Calculated properties

HSE06+SOC run on In0.5Ga0.5P/In0.125Al0.6875Ga0.1875P on GaAs(001) finished: electron barrier from the first layer into the second = -0.263 eV, hole barrier from the first layer into the second = 0.252 eV, calculated first layer's gap = 1.94 eV, calculated second layer's gap = 1.93 eV
HSE06+SOC run on Hg0.125Zn0.8125Mg0.0625Te–Al0.125Ga0.875P0.125Sb0.875 heterointerface on GaSb(110) (remark: this method failed a lab check: barrier for electrons) finished: electron barrier from the first layer into the second = -0.445 eV
HSE06+SOC run on In0.8125Al0.1875As0.1875P0.8125–InP heterointerface on InP(001) finished: electron barrier from the first layer into the second = -0.164 eV, hole barrier from the first layer into the second = 0.0292 eV, calculated first layer's gap = 1.52 eV, calculated second layer's gap = 1.38 eV
HSE06+SOC run on Cd0.25Mg0.75S0.9375Se0.0625–GaAs heterointerface on Ge(110) (remark: this method failed a lab check: barrier for electrons) finished: electron barrier from the first layer into the second = -0.178 eV
HSE06+SOC run on GaAs–AlxGa1−xAs (x = 0.75) heterointerface on AlAs(001) finished: electron barrier from the first layer into the second = 0.251 eV, hole barrier from the first layer into the second = 0.448 eV, calculated first layer's gap = 1.27 eV, calculated second layer's gap = 1.97 eV
HSE06+SOC run on Ge–InxAl1−xP (x = 0.5) heterointerface on Ge(110) (remark: this method failed a lab check: barrier for electrons) finished: electron barrier from the first layer into the second = 0.119 eV
HSE06+SOC run on Al0.125Ga0.875As/AlAs0.5625Sb0.4375 on AlAs0.875Sb0.125(001) finished: electron barrier from the first layer into the second = 0.165 eV, hole barrier from the first layer into the second = -0.0816 eV, calculated first layer's gap = 1.25 eV, calculated second layer's gap = 1.34 eV
HSE06+SOC run on AlxGa1−xAs (x = 0.125)–AlxGa1−xAs (x = 0.625) heterointerface on Al0.375Ga0.625As(001) finished: electron barrier from the first layer into the second = 0.238 eV, hole barrier from the first layer into the second = 0.292 eV, calculated first layer's gap = 1.43 eV, calculated second layer's gap = 1.96 eV
HSE06+SOC run on Hg0.0625Zn0.9375S0.1875Te0.8125–Hg0.5Mg0.5S0.5625Se0.4375 heterointerface on InP(001) finished: electron barrier from the first layer into the second = -1.03 eV, hole barrier from the first layer into the second = 1.03 eV, calculated first layer's gap = 1.73 eV, calculated second layer's gap = 1.74 eV
HSE06+SOC run on HgxMg1−xSe (x = 0.375)–CdS1−xTex (x = 0.25) heterointerface on InP(001) finished: electron barrier from the first layer into the second = -0.00164 eV, hole barrier from the first layer into the second = -0.337 eV, calculated first layer's gap = 1.69 eV, calculated second layer's gap = 1.35 eV
HSE06+SOC run on InxAl1−xAs (x = 0.4375)–AlAs1−xPx (x = 0.3125) heterointerface on GaAs(001) finished: electron barrier from the first layer into the second = -0.240 eV, hole barrier from the first layer into the second = 0.501 eV, calculated first layer's gap = 1.67 eV, calculated second layer's gap = 1.93 eV
HSE06+SOC run on InAs–InxGa1−xAs (x = 0.5625) heterointerface on InP(001) finished: electron barrier from the first layer into the second = 0.148 eV, hole barrier from the first layer into the second = 0.134 eV, calculated first layer's gap = 0.319 eV, calculated second layer's gap = 0.601 eV
HSE06+SOC run on Si0.8125Ge0.1875/Si0.375Ge0.625 on Si(001) finished: electron barrier from the first layer into the second = 0.171 eV, hole barrier from the first layer into the second = -0.459 eV, calculated first layer's gap = 0.980 eV, calculated second layer's gap = 0.693 eV
HSE06+SOC run on InxGa1−xAs (x = 0.3125)–Al0.625Ga0.375As0.4375Sb0.5625 heterointerface on InP(001) finished: electron barrier from the first layer into the second = 1.04 eV, hole barrier from the first layer into the second = -0.137 eV, calculated first layer's gap = 0.589 eV, calculated second layer's gap = 1.49 eV
a dielectric-dependent hybrid+SOC run on β-Al0.75In0.25GaO3/β-Al0.5In0.25Ga1.25O3 on β-Ga2O3(−201) finished: electron barrier from the first layer into the second = -0.241 eV, calculated first layer's gap = 5.53 eV, calculated second layer's gap = 5.18 eV
HSE06+SOC run on In0.5Al0.5As0.9375Sb0.0625–In0.375Al0.625As0.75Sb0.25 heterointerface on InP(001) finished: electron barrier from the first layer into the second = 0.267 eV, hole barrier from the first layer into the second = -0.214 eV, calculated first layer's gap = 1.27 eV, calculated second layer's gap = 1.32 eV
HSE06+SOC run on Al0.1875Ga0.8125N/In0.1875Al0.3125Ga0.5N on Al0.1875Ga0.8125N(10−10) finished: electron barrier from the first layer into the second = -0.363 eV, calculated first layer's gap = 3.62 eV, calculated second layer's gap = 3.24 eV
HSE06+SOC run on InxGa1−xAs (x = 0.125)–InxAl1−xP (x = 0.6875) heterointerface on In0.6875Al0.3125P(001) finished: electron barrier from the first layer into the second = 0.514 eV, hole barrier from the first layer into the second = 0.641 eV, calculated first layer's gap = 0.946 eV, calculated second layer's gap = 2.10 eV
HSE06+SOC run on In0.125Al0.125Ga0.75As/Al0.25Ga0.75As on GaAs(001) finished: electron barrier from the first layer into the second = 0.211 eV, hole barrier from the first layer into the second = 0.133 eV, calculated first layer's gap = 1.28 eV, calculated second layer's gap = 1.62 eV
a dielectric-dependent hybrid+SOC run on LaScO3–CaZrxTi1−xO3 (x = 0.75) heterointerface on LaScO3(001) (remark: this method failed a lab check: barrier for electrons) finished: electron barrier from the first layer into the second = -1.61 eV
HSE06+SOC run on In0.9375Al0.0625As0.875Sb0.125–In0.8125Al0.1875As0.6875Sb0.3125 heterointerface on GaSb(001) finished: electron barrier from the first layer into the second = 0.277 eV, hole barrier from the first layer into the second = -0.103 eV, calculated first layer's gap = 0.250 eV, calculated second layer's gap = 0.424 eV
HSE06+SOC run on GaSb–HgxMg1−xSe (x = 0.125) heterointerface on GaSb(110) (remark: this method failed a lab check: barrier for electrons) finished: electron barrier from the first layer into the second = -0.217 eV
HSE06+SOC run on InAs1−xPx (x = 0.625)–Zn0.3125Mg0.6875S0.25Se0.75 heterointerface on InP(110) (remark: this method failed a lab check: barrier for electrons) finished: electron barrier from the first layer into the second = 0.618 eV
HSE06+SOC run on AlxGa1−xAs (x = 0.0625)–Ge heterointerface on GaAs(110) (remark: this method failed a lab check: barrier for electrons) finished: electron barrier from the first layer into the second = -0.0378 eV